First-principles data

La-Ru-Ni-Sn compound La3Ru2NiSn3 (P-62m); MACE-MPA-0 (machine-learned potential); formation enthalpy: -0.57 eV/atom
calcium lead oxide (CaPb2O5) (C2/c); mBJ; calculated minimum vertical band gap: 1.581 eV
Ti-Ru-Al compound TiRuAl2 (F-43m), +1.5% equibiaxial strain in (111); GLLB-SC; CBM effective mass: 0.45 m₀
Ba2IrCuAl4 (Amm2); DFT (PBEsol); formation enthalpy: -0.43 eV/atom